1. SrCuRuGe2 [I-4m2]: AM05 density of states within about 0.2 eV of the Fermi energy 0.626 states/eV per atom
2. RuB2 [Pmmn], +0.75% shear strain between [001] and [100]: DFT (LDA) density of states within about 0.2 eV of the Fermi energy 0.216 states/eV per atom, strain-induced change in total energy 0.153 meV/atom, shear stress τ 0.759 GPa